First-principles data

r²SCAN run on fluorine at the Σ17 (410)[001] symmetric tilt boundary in face-centered cubic copper, most compressed Cu substitutional site, solute coverage 1/0.79 nm⁻² (remark: this method missed its lab check) finished: E_seg vs. substitutional solute in bulk Cu (E_seg < 0: segregation favored) = -0.72 eV
harmonic transition-state theory on RPBE//rev-vdW-DF2 run on surface reaction CH3CHCH2_ads → CH3CCH2_ads + H_ads on Ti5Si3(0001), Si/Ti termination (remark: the program warned about an electronic state) finished: log10 of the rate constant of the forward reaction in s⁻¹ at 200 °C = 4.4, log10 of the rate constant of the forward reaction in s⁻¹ at 300 °C = 5.8, log10 of the rate constant of the forward reaction in s⁻¹ at 400 °C = 6.9, log10(k_rev/s⁻¹) at 300 °C, per site at unit coverages = -2.4, log10 γ at 300 °C, γ = reaction probability per gas-surface collision = -4.3
r2SCAN on HSE06 geometries run on 3C-SiC (space group F-43m), C on Si's site next to O on C's site, 3C polytype, charge +1, spin 1/2, about C3v symmetry, nucleus: C with 4 Si at 1.87 to 1.89 Å, 3.55 Å from the atom with the most spin, mean of 3 alike finished: Voronoi spin population of the atom = 0.001 electrons
rev-vdW-DF2//r2SCAN+rVV10 run on GaF3(01-12) at its sixfold site, ligand transfer F* + TiCl4 → Cl* + TiFCl3, which hands Cl to a top Ga atom (originally bonded to 6 F), 2.01 nm² cell (remark: r2SCAN+rVV10 missed its lab check on barriers; a higher saddle may lie on the way; the saddle covers only part of the step; the saddle may be that of another motion) finished: forward activation barrier starting from the adsorbed reactant = 0.72 eV, transition-state energy vs. reactants at infinite separation = -0.50 eV, energy barrier of the back reaction from the adsorbed products = 0.21 eV
r2SCAN molecular dynamics run on clean (100) surface of Si0.5Ge0.5 with a p(2×2) arrangement of buckled dimers, one impact of a neutral 50 eV Ar atom, incident at 30° from the normal, on a line that passes 1.60 Å from Ge 1.5 Å below the top and 0.75 Å from Ge 2.9 Å below the top, slab at 0 K (remark: one trajectory, not a mean) finished: maximum depth d_max of Ar below the topmost host atom (negative above it) = 1.67 angstrom, minimum projectile–Ge distance along the trajectory = 1.43 angstrom, minimum projectile–Si distance along the trajectory = 2.09 angstrom, maximum recoil energy Er,max of Si slab atoms = 0.77 eV, maximum recoil energy Er,max of Ge slab atoms = 21.59 eV
RPBE//rev-vdW-DF2 run on SiHCl3 adsorbed on the N(CH3)2-precovered Si-terminated NbSi2(10-12) surface (3.9 N(CH3)2/nm²), surface cell area 1.53 nm² (remark: the same calculation in rev-vdW-DF2 missed its lab check on clean surfaces; an adsorbed state may be short-lived) finished: adsorption energy difference from the bare surface (positive if weaker) = 0.04 eV
optB88-vdW on rev-vdW-DF2 geometries run on bare rutile SnO2(110), ordered monolayer of the thiol C11H24OS (R-SH → RS* + H*, R = 11-hydroxyundecyl, H* on a surface anion), 4.66 molecules/nm², 2 per cell (remark: this kind of calculation missed its lab check; sensitive to the slab's thickness; such changes were mostly too negative; may be far off, as the layer closes the slab's gap) finished: work function shift ΔΦ on coating (vacuum-level step, excluding band bending) = -1.84 eV
PBEsol run on a single Hf adatom at a close-packed step of Rh(100) finished: energy change on moving from the terrace to the foot of the step = -0.536 eV
ωB97X-D3(BJ) run on gaseous V(CH3NCH2)(N(CH3)2)3 (remark: a ground state's spin is unsure) finished: dipole moment = 4.17 D
PBEsol run on α-cristobalite SiO2(101) surface with 4.9 single silanol groups per nm², band of the bend of OH bonded to Si (the higher in wavenumber of 2 such; one mode per cell) at the reacting site after the step Hf-O-H* + InMe3 → Hf-O-InMe2* + CH4 (earlier: HfCl4 binds at O-H and loses Cl as HCl, then H2O replaces the grafted group's Cl with OH, releasing HCl (three times)), cell area 1.6 nm² (remark: not checked against measurements; noisy force constants; the product may have lower forms; rough, from few k-points) finished: in-plane IR intensity per cell (x + y) = 3.6 km/mol
rev-vdW-DF2 run on bare (001)-oriented monoclinic ZrO2 surface, ordered monolayer of the amine C8H19N (R-NH2 → RNH2*, R = octyl), 2.48 molecules/nm², 2 per cell (remark: this kind of calculation missed its lab check; includes a rearrangement of the surface) finished: monolayer thickness (top atom of the uncoated surface to top atom of the molecules, excluding H) = 5.8 angstrom
rev-vdW-DF2 run on the reaction hfac* + H2O* → Hhfac* + OH* on Ir(100), Hhfac: hexafluoroacetylacetone (enol), hfac: hexafluoroacetylacetonate (remark: this method missed its lab check; a lower minimum lies just before the saddle) finished: E_act vs. separately adsorbed reactants = 0.15 eV
r2SCAN+rVV10 run on AsH3 adsorbed on fluorinated bixbyite In2O3(111), with 3.4 bridging F per nm², coverage 0.56 per nm², intact finished: net Bader charge of the adsorbate = 0.16 e, vacuum level shift upon adsorption = -0.38 eV
r2SCAN+rVV10 run on Pt_6 on single-layer MoTe2, most stable three-dimensional or standing geometry (remark: the program warned about an electronic state) finished: d_min(Pt-Pt) in the cluster = 2.50 angstrom, closest contact with a surface Te atom = 2.50 angstrom, net Bader charge of the cluster = -1.35 e, net Hirshfeld spin moment of the cluster = 0.1 Bohr magnetons, metal–support adhesion energy of the whole cluster, with the free cluster held in its adsorbed shape (positive if bound) = 6.94 eV
transition-state theory on rev-vdW-DF2 with r2SCAN+rVV10's prefactor run on individual oxygen atom on otherwise adsorbate-free NiSi(010) (Pnma indexing, smallest lattice constant b) (remark: the same calculation in r2SCAN+rVV10 missed its lab check on barriers; probably depends on the cell's size; the thin slab distorts; the surface is metastable, as it has a lower form) finished: hopping rate per path in the easiest direction at 25 °C = 3e-06 s⁻¹, hopping rate per path in the easiest direction at 100 °C = 0.015 s⁻¹, hopping rate per path in the easiest direction at 250 °C = 270 s⁻¹, hopping rate per path in the easiest direction at 400 °C = 60000 s⁻¹
r2SCAN with semicore states run on non-crystalline In–Ga–Zn oxide with [In]:[Ga]:[Zn] = 1:2:1, O atom (bonded to 2 In, 1 Ga and 1 Zn at 1.95 to 2.24 Å), pristine, quenched model 7 (remark: such values missed their lab check; a learned potential made the glass) finished: ¹⁷O quadrupolar coupling constant C_Q = -1.04 MHz
PBEsol run on diffusion of the interstitial H along the Σ5 (310)[001] symmetric tilt grain boundary in CsCl-type RuAl (remark: not checked against measurements) finished: ΔEm ([001]) = 0.36 eV, ΔEm ([1-30]) = 0.76 eV, migration barrier along the easiest direction, referenced to bulk = 0.18 eV, migration barrier in the easiest direction minus the bulk's, plus the segregation energy = -0.33 eV
harmonic transition-state theory on r2SCAN+rVV10//rev-vdW-DF2 run on decomposition of HCOOH* to COOH* + H* on the (10-15) surface of ruthenium precovered with ethylbenzene at 1.8 molecules per square nanometer, 1.69 nm² cell, PhEt: ethylbenzene (remark: the same calculation in rev-vdW-DF2 missed its lab check on clean surfaces' barriers; the saddle is mainly another motion than the bond's breaking) finished: log10(k_rev/s⁻¹) at 300 °C, per site at unit coverages = 4.6
HSE06 run on substitutional chlorine impurity (Cl_O) in an amorphous oxide of Ga and Zn in the atomic ratio 2:1, mean across sites (remark: a learned potential made the glass; not checked against measurements; a lower hop is often missed; one hop doesn't show how mobile it is) finished: lowest energy barrier for one Cl jump between sites at charge state +1 = 1.75 eV
r2SCAN ΔSCF on r2SCAN+rVV10 geometries run on amorphous Si2N2O (NH2: 1.7 nm⁻², OH: 3.4 nm⁻², NH: 3.4 nm⁻²), O atom (bonded to N of the surface) of reacted O2 (split into O (on N) and O (on Si)), at a coverage of 0.85/nm² (remark: not checked against measurements; one small patch, and a learned potential made the glass; the surface is metastable, as it has a lower form; other products may be lower) finished: initial-state contribution to the O 1s core-level shift relative to O bonded to 2 H in gas-phase H2O = 2.41 eV
ωB97M-V//ωB97X-D3(BJ) run on the gas-phase reaction Hf(CH3O)(MeCp)2(CH3) + B(OH)(OSiH3)2 → Hf(OB(OSiH3)2)(CH3O)(MeCp)2 + CH4, second reactant: a molecular model of boron's hydroxyl; surface modeled: silica (remark: not checked against measurements) finished: molar reaction enthalpy ΔrH at T = 298 K = -182.0 kJ/mol, Gibbs free energy change for the reaction at 100 °C and 1 bar = -161.1 kJ/mol, Gibbs free energy change for the reaction at 200 °C and 1 bar = -154.5 kJ/mol, Gibbs free energy change for the reaction at 300 °C and 1 bar = -147.6 kJ/mol, Gibbs free energy change for the reaction at 400 °C and 1 bar = -140.6 kJ/mol
HSE06 ΔSCF on r2SCAN geometries run on zinc blende gallium arsenide (space group #216), As_Ga-B_Ga complex, charge 0, atom: As with 4 As at 2.53 to 2.67 Å, part of the defect (remark: such values missed their lab check; one k-point can split like atoms by about 0.3 eV) finished: As 3d core-level shift (CLS) referenced to the ideal bulk crystal = 0.88 eV
rev-vdW-DF2 run on bare rutile GeO2(110), ordered monolayer of the alcohol C8H18O (R-OH → RO* + H*, R = octyl, H* on a surface anion), 4.2 molecules/nm², 3 per cell (remark: this kind of calculation missed its lab check; sensitive to the slab's thickness; protons moved, so the layer isn't quite the equation's product) finished: monolayer thickness (top atom of the uncoated surface to top atom of the molecules, excluding H) = 8.2 angstrom
r²SCAN run on B1 magnesium oxide, Al_Mg-B_Mg complex, charge +1, Cs symmetry, local vibrational mode: the 3rd highest of 3 finished: fractional contribution of the defect's boron atom to the kinetic energy of the mode = 0.56, fractional contribution to the mode's kinetic energy from the larger contributor of 2 oxygen atoms 1.55 Å from the defect's boron = 0.11, fraction of the mode's kinetic energy on one O atom 1.54 Å from the defect B atom = 0.04, proportion of the vibrational mode's kinetic energy carried by an O neighbour 1.55 Å away from the B of the defect (lesser share of 2 such neighbours) = 0.04, fractional contribution to the mode kinetic energy from a Mg neighbour 2.54 Å away from the B of the defect = 0.02, vibration angle of the defect's B atom from a ⟨100⟩ direction = 20 deg
rev-vdW-DF2 run on atomic I adsorbed on Si-terminated CoSi2(111) precovered with 4.0 (Cp) per nm², surface cell area 1.49 nm² (remark: the layer rearranges into a higher form than its reference, and a lower one may exist; the layer has a lower arrangement that the search missed) finished: minimum adsorbate–surface I–Co distance = 2.67 angstrom, minimum adsorbate–surface I–Si distance = 2.75 angstrom
harmonic transition-state theory on r2SCAN+rVV10//rev-vdW-DF2 run on O3* → O2* + O* on Ni(111) (remark: the same calculation in rev-vdW-DF2 missed its lab check on barriers; it probably has a faster way to split; no saddle, as the path falls straight to the products; further bonds break past the saddle) finished: log10(k_rev/s⁻¹) at 300 °C, per site at unit coverages = -9.8
PBEsol on r2SCAN geometries run on RuTi (space group #221), gallium diffusion by exchange with a vacancy, Ti-substitutional, in a pair with V_Ti, rich limits at Δμi = 0 or zero vacancy formation energy, whichever is reached first, without other compounds (remark: the same calculation in r2SCAN missed its lab check; an upper bound; diffusion in real samples may be far faster) finished: Ru-rich activation energy for diffusion via equilibrium vacancies = 5.05 eV, Ti-rich activation energy for diffusion via equilibrium vacancies = 6.56 eV
r2SCAN+rVV10 run on dicobalt hexacarbonyl tert-butylacetylene adsorbed on bare InP(110), non-dissociative adsorption, θ = 0.68 nm⁻² finished: shortest O-In bond length between adsorbate and surface = 2.69 angstrom, largest change in cobalt-carbon bond length on adsorption = -0.014 angstrom
DD-PBE0 on HSE06 geometries run on β-silicon nitride, Tc_Si center, charge -2, spin 1/2, about C1 symmetry, nucleus: Tc with 5 N at 1.96 to 2.45 Å, part of the defect and with the most spin finished: Voronoi spin population of the atom = 0.733 electrons
r2SCAN+rVV10 run on a parallel bilayer of CdI2-type ZnCl2 on PtS2 with its upper layer shifted 1/6 of the cell's long diagonal from AbC CaB stacking, sites lettered from the bottom, anions in capitals, strained to a common lattice, AbC AbC is at 1/3 (remark: not checked against measurements) finished: E_rel (reference: AbC AbC stacking) = 36.72 meV per unit cell, spacing of the atomic planes bounding the van der Waals gap = 3.457 angstrom, electrostatic potential difference (vacuum above minus vacuum below) = 97.8 mV
r²SCAN run on hafnium oxide (HfO2) (space group #29), Ti_Hf-H_i complex, charge -2, C1 symmetry, local vibrational mode: the highest of 3 finished: wave number within the harmonic approximation = 1580 1/cm, wavenumber ν̃ in the harmonic approximation for ²H on the defect's H site = 1128 1/cm
PBEsol on HSE06 geometries run on germanium-I, Sb_Ge-Va_Ge complex, at the experimental lattice constants, 0 charge state, spin-1/2, near-Cs symmetry (remark: another electronic state than HSE06's) finished: sum of Ge atomic spin populations = 0.97 electrons, sum of Sb atomic spin populations = 0.03 electrons